Calculated properties

crystal & case & theory & remark & result \\
\hline
gaseous MgHEt & name: ethylhydridomagnesium & G0W0@ωB97X-D3(BJ)//ωB97X-D3(BJ) & not checked against measurements & binding energy of occupied level 2 counted down from the HOMO, degenerate levels counted once 10.7 eV; binding energy of occupied level 3 counted down from the HOMO, degenerate levels counted once 12.1 eV; binding energy of occupied level 4 counted down from the HOMO, degenerate levels counted once 12.5 eV; binding energy of occupied level 5 counted down from the HOMO, degenerate levels counted once 14.2 eV; binding energy of occupied level 6 counted down from the HOMO, degenerate levels counted once 14.8 eV; binding energy of occupied level 7 counted down from the HOMO, degenerate levels counted once 19.5 eV \\
gaseous Zn(NMe2)2 & name: bis(dimethylamido)zinc & G0W0@ωB97X-D3(BJ)//ωB97X-D3(BJ) & not checked against measurements & binding energy of occupied level 2 counted down from the HOMO, degenerate levels counted once 11.1 eV; binding energy of occupied level 3 counted down from the HOMO, degenerate levels counted once 11.6 eV; binding energy of occupied level 4 counted down from the HOMO, degenerate levels counted once 12.9 eV; binding energy of occupied level 5 counted down from the HOMO, degenerate levels counted once 13.5 eV; binding energy of occupied level 6 counted down from the HOMO, degenerate levels counted once 14.6 eV; binding energy of occupied level 7 counted down from the HOMO, degenerate levels counted once 15.1 eV \\
gaseous SnHBr & name: bromohydridotin & G0W0@ωB97X-D3(BJ)//ωB97X-D3(BJ) & not checked against measurements & binding energy of occupied level 2 counted down from the HOMO, degenerate levels counted once 10.7 eV; binding energy of occupied level 3 counted down from the HOMO, degenerate levels counted once 11.7 eV; binding energy of occupied level 4 counted down from the HOMO, degenerate levels counted once 15.8 eV; binding energy of occupied level 5 counted down from the HOMO, degenerate levels counted once 23.5 eV \\
gaseous ZnMe(CH2Ph) & name: (benzyl)(methyl)zinc & G0W0@ωB97X-D3(BJ)//ωB97X-D3(BJ) & not checked against measurements & binding energy of occupied level 2 counted down from the HOMO, degenerate levels counted once 9.0 eV; binding energy of occupied level 3 counted down from the HOMO, degenerate levels counted once 10.0 eV; binding energy of occupied level 4 counted down from the HOMO, degenerate levels counted once 11.4 eV; binding energy of occupied level 5 counted down from the HOMO, degenerate levels counted once 11.9 eV; binding energy of occupied level 6 counted down from the HOMO, degenerate levels counted once 12.8 eV; binding energy of occupied level 7 counted down from the HOMO, degenerate levels counted once 13.1 eV \\
gaseous Ga(OAc) & name: (acetato)gallium & G0W0@ωB97X-D3(BJ)//ωB97X-D3(BJ) & not checked against measurements & binding energy of occupied level 2 counted down from the HOMO, degenerate levels counted once 11.1 eV; binding energy of occupied level 3 counted down from the HOMO, degenerate levels counted once 13.2 eV; binding energy of occupied level 4 counted down from the HOMO, degenerate levels counted once 13.9 eV; binding energy of occupied level 5 counted down from the HOMO, degenerate levels counted once 14.5 eV; binding energy of occupied level 6 counted down from the HOMO, degenerate levels counted once 16.0 eV; binding energy of occupied level 7 counted down from the HOMO, degenerate levels counted once 16.2 eV \\
gaseous AlH(PH3) & name: hydrido(phosphine)aluminium & G0W0@ωB97X-D3(BJ)//ωB97X-D3(BJ) & not checked against measurements & binding energy of occupied level 2 counted down from the HOMO, degenerate levels counted once 10.2 eV; binding energy of occupied level 3 counted down from the HOMO, degenerate levels counted once 13.4 eV; binding energy of occupied level 4 counted down from the HOMO, degenerate levels counted once 14.6 eV; binding energy of occupied level 5 counted down from the HOMO, degenerate levels counted once 14.7 eV; binding energy of occupied level 6 counted down from the HOMO, degenerate levels counted once 21.8 eV \\
gaseous Mg(OH)(OtBu) & name: (tert-butoxo)(hydroxo)magnesium & G0W0@ωB97X-D3(BJ)//ωB97X-D3(BJ) & not checked against measurements & binding energy of occupied level 2 counted down from the HOMO, degenerate levels counted once 11.0 eV; binding energy of occupied level 3 counted down from the HOMO, degenerate levels counted once 12.2 eV; binding energy of occupied level 4 counted down from the HOMO, degenerate levels counted once 12.9 eV; binding energy of occupied level 5 counted down from the HOMO, degenerate levels counted once 13.0 eV; binding energy of occupied level 6 counted down from the HOMO, degenerate levels counted once 13.8 eV; binding energy of occupied level 7 counted down from the HOMO, degenerate levels counted once 15.1 eV \\
gaseous Mg(NHMe)(NEtMe) & name: (ethylmethylamido)(methylamido)magnesium & G0W0@ωB97X-D3(BJ)//ωB97X-D3(BJ) & not checked against measurements & binding energy of occupied level 2 counted down from the HOMO, degenerate levels counted once 8.1 eV; binding energy of occupied level 3 counted down from the HOMO, degenerate levels counted once 10.6 eV; binding energy of occupied level 4 counted down from the HOMO, degenerate levels counted once 11.4 eV; binding energy of occupied level 5 counted down from the HOMO, degenerate levels counted once 12.3 eV; binding energy of occupied level 6 counted down from the HOMO, degenerate levels counted once 12.7 eV; binding energy of occupied level 7 counted down from the HOMO, degenerate levels counted once 13.5 eV \\
gaseous GaBr3(py) & name: tribromo(pyridine)gallium & G0W0@ωB97X-D3(BJ)//ωB97X-D3(BJ) & not checked against measurements & binding energy of occupied level 2 counted down from the HOMO, degenerate levels counted once 10.3 eV; binding energy of occupied level 3 counted down from the HOMO, degenerate levels counted once 10.6 eV; binding energy of occupied level 4 counted down from the HOMO, degenerate levels counted once 11.0 eV; binding energy of occupied level 5 counted down from the HOMO, degenerate levels counted once 11.4 eV; binding energy of occupied level 6 counted down from the HOMO, degenerate levels counted once 11.7 eV; binding energy of occupied level 7 counted down from the HOMO, degenerate levels counted once 12.2 eV \\
gaseous MgCpH & name: (cyclopentadienyl)hydridomagnesium & G0W0@ωB97X-D3(BJ)//ωB97X-D3(BJ) & not checked against measurements & binding energy of occupied level 2 counted down from the HOMO, degenerate levels counted once 10.1 eV; binding energy of occupied level 3 counted down from the HOMO, degenerate levels counted once 13.3 eV; binding energy of occupied level 4 counted down from the HOMO, degenerate levels counted once 13.8 eV; binding energy of occupied level 5 counted down from the HOMO, degenerate levels counted once 14.0 eV; binding energy of occupied level 6 counted down from the HOMO, degenerate levels counted once 17.8 eV; binding energy of occupied level 7 counted down from the HOMO, degenerate levels counted once 18.2 eV \\
gaseous GaMe3(OMe2) & name: (dimethyl ether)trimethylgallium & G0W0@ωB97X-D3(BJ)//ωB97X-D3(BJ) & not checked against measurements & binding energy of occupied level 2 counted down from the HOMO, degenerate levels counted once 11.3 eV; binding energy of occupied level 3 counted down from the HOMO, degenerate levels counted once 12.4 eV; binding energy of occupied level 4 counted down from the HOMO, degenerate levels counted once 13.0 eV; binding energy of occupied level 5 counted down from the HOMO, degenerate levels counted once 13.4 eV; binding energy of occupied level 6 counted down from the HOMO, degenerate levels counted once 13.9 eV; binding energy of occupied level 7 counted down from the HOMO, degenerate levels counted once 14.5 eV \\
gaseous SbHBr2 & name: dibromohydridoantimony & G0W0@ωB97X-D3(BJ)//ωB97X-D3(BJ) & not checked against measurements & binding energy of occupied level 2 counted down from the HOMO, degenerate levels counted once 10.6 eV; binding energy of occupied level 3 counted down from the HOMO, degenerate levels counted once 10.9 eV; binding energy of occupied level 4 counted down from the HOMO, degenerate levels counted once 11.9 eV; binding energy of occupied level 5 counted down from the HOMO, degenerate levels counted once 12.8 eV; binding energy of occupied level 6 counted down from the HOMO, degenerate levels counted once 13.2 eV; binding energy of occupied level 7 counted down from the HOMO, degenerate levels counted once 18.4 eV \\
gaseous AlCl2(OPh) & name: dichloro(phenoxo)aluminium & G0W0@ωB97X-D3(BJ)//ωB97X-D3(BJ) & not checked against measurements & binding energy of occupied level 2 counted down from the HOMO, degenerate levels counted once 9.4 eV; binding energy of occupied level 3 counted down from the HOMO, degenerate levels counted once 11.6 eV; binding energy of occupied level 4 counted down from the HOMO, degenerate levels counted once 12.3 eV; binding energy of occupied level 5 counted down from the HOMO, degenerate levels counted once 12.5 eV; binding energy of occupied level 6 counted down from the HOMO, degenerate levels counted once 12.7 eV; binding energy of occupied level 7 counted down from the HOMO, degenerate levels counted once 13.0 eV \\
gaseous AlMe2(iPr) & name: isopropyldimethylaluminium & G0W0@ωB97X-D3(BJ)//ωB97X-D3(BJ) & not checked against measurements & binding energy of occupied level 2 counted down from the HOMO, degenerate levels counted once 10.1 eV; binding energy of occupied level 3 counted down from the HOMO, degenerate levels counted once 11.9 eV; binding energy of occupied level 4 counted down from the HOMO, degenerate levels counted once 12.0 eV; binding energy of occupied level 5 counted down from the HOMO, degenerate levels counted once 12.6 eV; binding energy of occupied level 6 counted down from the HOMO, degenerate levels counted once 13.5 eV; binding energy of occupied level 7 counted down from the HOMO, degenerate levels counted once 13.8 eV \\
gaseous SnH3(NCO) & name: trihydrido(isocyanato)tin & G0W0@ωB97X-D3(BJ)//ωB97X-D3(BJ) & not checked against measurements & binding energy of occupied level 2 counted down from the HOMO, degenerate levels counted once 12.8 eV; binding energy of occupied level 3 counted down from the HOMO, degenerate levels counted once 15.1 eV; binding energy of occupied level 4 counted down from the HOMO, degenerate levels counted once 15.6 eV; binding energy of occupied level 5 counted down from the HOMO, degenerate levels counted once 17.1 eV; binding energy of occupied level 6 counted down from the HOMO, degenerate levels counted once 19.0 eV; binding energy of occupied level 7 counted down from the HOMO, degenerate levels counted once 28.4 eV \\
gaseous InH3(py) & name: trihydrido(pyridine)indium & G0W0@ωB97X-D3(BJ)//ωB97X-D3(BJ) & not checked against measurements & binding energy of occupied level 2 counted down from the HOMO, degenerate levels counted once 10.5 eV; binding energy of occupied level 3 counted down from the HOMO, degenerate levels counted once 11.1 eV; binding energy of occupied level 4 counted down from the HOMO, degenerate levels counted once 11.4 eV; binding energy of occupied level 5 counted down from the HOMO, degenerate levels counted once 13.5 eV; binding energy of occupied level 6 counted down from the HOMO, degenerate levels counted once 13.9 eV; binding energy of occupied level 7 counted down from the HOMO, degenerate levels counted once 14.7 eV \\
gaseous AlCl2(OtBu) & name: (tert-butoxo)dichloroaluminium & G0W0@ωB97X-D3(BJ)//ωB97X-D3(BJ) & not checked against measurements & binding energy of occupied level 2 counted down from the HOMO, degenerate levels counted once 12.0 eV; binding energy of occupied level 3 counted down from the HOMO, degenerate levels counted once 12.2 eV; binding energy of occupied level 4 counted down from the HOMO, degenerate levels counted once 12.5 eV; binding energy of occupied level 5 counted down from the HOMO, degenerate levels counted once 12.6 eV; binding energy of occupied level 6 counted down from the HOMO, degenerate levels counted once 12.9 eV; binding energy of occupied level 7 counted down from the HOMO, degenerate levels counted once 13.5 eV \\